| crystal | case | method | remark | barrier height ΔE‡ referenced to the adsorbed reactant state [eV] | E_TS relative to the separated reactants [eV] | transition-state energy relative to the adsorbed products [eV] | overall energy barrier including desorption (largest rise from any state to a subsequent one) [eV] |
|---|---|---|---|---|---|---|---|
| (101) surface of α-cristobalite SiO₂ with 4.9 Q³ silanols per nm² | reaction O-Ge(OEt)3* + NH3 → O-Ge(NH2)(OEt)2* + EtOH (co-reactant's ligand exchange; following O-H* + Ge(OEt)4 → O-Ge(OEt)3* + EtOH; the grafted Ge is bonded to one O of the surface), calculated in a cell of 1.63 square nanometers | HSE06-D3(BJ)//r2SCAN+rVV10 with a ωB97M-V cluster correction | r2SCAN+rVV10 missed its lab check on barriers; a higher saddle may lie on the way | 0.94 | 0.21 | 0.53 | 1.24 |